[r²SCAN] BaIrGe (P2_13, no. 198), Cs(Ba) defect, 1 in 8: density of electronic states g(E) within roughly 0.4 eV on either side of the Fermi level = 0.565 states/eV per atom
[HSEsol] Ti4NiAl7 (Immm, no. 71): density of electronic states g(E) within roughly 0.4 eV on either side of the Fermi level = 0.364 states/eV per atom
[BEEF-vdW] SrPd3CuAg (P63/mmc): density of electronic states g(E) within roughly 0.4 eV on either side of the Fermi level = 0.416 states/eV per atom, energy relative to the composition-weighted average of SrPd3Cu2 and SrPd3Ag2 in their P6/mmm forms = 24.72 meV per atom
[HSE] SrAg2Zn (R-3m), neutral Zn vacancy, 32-atom cell: density of electronic states g(E) within roughly 0.4 eV on either side of the Fermi level = 0.380 states/eV per atom